DFT results

Crystal	Case	Method	Heat of adsorption Q_ads [kJ/mol]	Migration barrier through the crystal [RT]
CFI-type SiO2 at 250 K and 1 bar	CF4 alone	PBE-D4	24.9	1.06